At the r²SCAN level, BaLiCl3 in #221 shows a nearest-neighbour Li–Cl distance of 2.43 angstrom and a nearest-neighbour Ba–Cl distance of 3.44 angstrom.

At the r²SCAN level, CuZr4Si4 in #12 shows a nearest-neighbour Cu–Si distance of 2.38 angstrom, a minimum Si–Si interatomic distance of 2.42 angstrom and a nearest-neighbour Zr–Si distance of 2.73 angstrom.

At the r²SCAN level, TlI-type AgCl in #63 shows a nearest-neighbour Ag–Cl distance of 2.73 angstrom.

According to r2SCAN+rVV10, RhPt3Te8 in #166 has a nearest-neighbour Rh–Te distance of 2.65 angstrom and a nearest-neighbour Pt–Te distance of 2.67 angstrom.

At the r²SCAN level, Ga3PdSc3Si2 in #189 shows a nearest-neighbour Ga–Si distance of 2.52 angstrom, a nearest-neighbour Pd–Ga distance of 2.60 angstrom and a nearest-neighbour Sc–Pd distance of 2.77 angstrom.

According to r²SCAN, Y3Ni2AuIn3 in P-62m has a nearest-neighbour Ni–In distance of 2.77 angstrom, a nearest-neighbour Au–In distance of 2.83 angstrom and a nearest-neighbour Y–Ni distance of 2.99 angstrom.

According to r²SCAN, ordered Hf0.5Zr0.5As in #164 has a nearest-neighbour Hf–As distance of 2.66 angstrom and a nearest-neighbour Zr–As distance of 2.66 angstrom.

According to r²SCAN, Au2PdLa6 in #14 has a nearest-neighbour La–Pd distance of 2.88 angstrom and a nearest-neighbour La–Au distance of 3.06 angstrom.

At the r2SCAN+rVV10 level, C12H20 in #2 shows a nearest-neighbour C–H distance of 1.09 angstrom and a minimum C–C interatomic distance of 1.35 angstrom.

According to r²SCAN, FeMn5Ti6 in #71 has a nearest-neighbour Ti–Fe distance of 2.59 angstrom and a nearest-neighbour Ti–Mn distance of 2.60 angstrom.

According to r²SCAN, CaTi4N6 in Cmcm has a nearest-neighbour Ti–N distance of 1.87 angstrom and a nearest-neighbour Ca–N distance of 2.34 angstrom.

At the r²SCAN level, PdBaGeSi2 in #107 shows a nearest-neighbour Pd–Si distance of 2.46 angstrom, a nearest-neighbour Ge–Si distance of 2.64 angstrom and a nearest-neighbour Ba–Ge distance of 3.35 angstrom.

According to r²SCAN, AgRhMg4La2 in #38 has a nearest-neighbour La–Rh distance of 2.59 angstrom, a nearest-neighbour Mg–Rh distance of 2.78 angstrom, a nearest-neighbour Mg–Ag distance of 2.83 angstrom and a nearest-neighbour La–Ag distance of 3.00 angstrom.

According to r²SCAN, RbSbAs2O8 in #147 has a nearest-neighbour As–O distance of 1.63 angstrom, a nearest-neighbour Sb–O distance of 1.97 angstrom and a nearest-neighbour Rb–O distance of 3.07 angstrom.

At the r²SCAN level, AuPd2Sb in #123 shows a nearest-neighbour Pd–Sb distance of 2.84 angstrom and a nearest-neighbour Pd–Au distance of 2.86 angstrom.

According to r²SCAN, Pd5AlSb in P4/mmm has a nearest-neighbour Pd–Sb distance of 2.66 angstrom, a nearest-neighbour Pd–Al distance of 2.72 angstrom and a minimum Pd–Pd interatomic distance of 2.72 angstrom.

According to r2SCAN+rVV10, C12H10Li2N4O10 in P21/m has a nearest-neighbour O–H distance of 0.98 angstrom, a nearest-neighbour C–H distance of 1.08 angstrom, a nearest-neighbour C–O distance of 1.23 angstrom, a nearest-neighbour C–N distance of 1.32 angstrom and a nearest-neighbour Li–O distance of 1.97 angstrom.

At the r2SCAN+rVV10 level, Ag8GeTe6 in #1 shows a nearest-neighbour Ge–Te distance of 2.54 angstrom and a nearest-neighbour Ag–Te distance of 2.75 angstrom.

According to r²SCAN, GaCu11Y in #12 has a minimum Cu–Cu interatomic distance of 2.39 angstrom, a nearest-neighbour Cu–Ga distance of 2.39 angstrom and a nearest-neighbour Y–Cu distance of 3.01 angstrom.

At the r2SCAN+rVV10 level, PaLaSe4 in #123 shows a nearest-neighbour Pa–Se distance of 2.93 angstrom and a nearest-neighbour La–Se distance of 3.06 angstrom.

At the r²SCAN level, Zn3NiY2 in #25 shows a nearest-neighbour Ni–Zn distance of 2.46 angstrom, a minimum Zn–Zn interatomic distance of 2.49 angstrom, a nearest-neighbour Y–Ni distance of 2.93 angstrom and a nearest-neighbour Y–Zn distance of 2.96 angstrom.

At the r²SCAN level, ZnCaSrBa in #99 shows a nearest-neighbour Ca–Zn distance of 3.22 angstrom, a nearest-neighbour Sr–Zn distance of 3.39 angstrom and a minimum Ba–Ba interatomic distance of 3.91 angstrom.

At the r2SCAN+rVV10 level, ThInLiBr6 in #163 shows a nearest-neighbour Li–Br distance of 2.75 angstrom, a nearest-neighbour Th–Br distance of 2.85 angstrom and a nearest-neighbour In–Br distance of 3.22 angstrom.

At the r2SCAN+rVV10 level, ZrCs2Br5Cl in #107 shows a nearest-neighbour Zr–Cl distance of 2.46 angstrom, a nearest-neighbour Zr–Br distance of 2.63 angstrom and a nearest-neighbour Cs–Br distance of 3.79 angstrom.

At the r²SCAN level, HgNa2K3F9 in #164 shows a nearest-neighbour Hg–F distance of 2.08 angstrom, a nearest-neighbour Na–F distance of 2.16 angstrom and a nearest-neighbour K–F distance of 2.62 angstrom.

According to r²SCAN, HfCaO3 in #63 has a nearest-neighbour Hf–O distance of 2.07 angstrom and a nearest-neighbour Ca–O distance of 2.32 angstrom.

At the r²SCAN level, W3PaTl2O12 in #166 shows a nearest-neighbour W–O distance of 1.91 angstrom, a nearest-neighbour Pa–O distance of 2.18 angstrom and a nearest-neighbour Tl–O distance of 2.79 angstrom.

At the r²SCAN level, Pd2Ni2TiZrHfAs4 in #6 shows a nearest-neighbour Ni–As distance of 2.33 angstrom, a nearest-neighbour Pd–As distance of 2.44 angstrom, a nearest-neighbour Zr–As distance of 2.60 angstrom, a nearest-neighbour Ti–As distance of 2.62 angstrom and a nearest-neighbour Hf–As distance of 2.69 angstrom.

According to r²SCAN, Pd2Ca3Sr2 in #12 has a nearest-neighbour Ca–Pd distance of 2.97 angstrom and a nearest-neighbour Sr–Pd distance of 3.14 angstrom.

At the r²SCAN level, Zn6IrMg2 in #136 shows a nearest-neighbour Mg–Zn distance of 2.69 angstrom, a nearest-neighbour Mg–Ir distance of 2.71 angstrom and a minimum Zn–Zn interatomic distance of 2.71 angstrom.

According to r2SCAN+rVV10, Tl2ThPuSe4 in P2/m has a nearest-neighbour Th–Se distance of 2.91 angstrom, a nearest-neighbour Pu–Se distance of 2.98 angstrom and a nearest-neighbour Tl–Se distance of 3.28 angstrom.

At the r²SCAN level, IrLaGe in #198 shows a nearest-neighbour Ir–Ge distance of 2.40 angstrom and a nearest-neighbour La–Ir distance of 3.11 angstrom.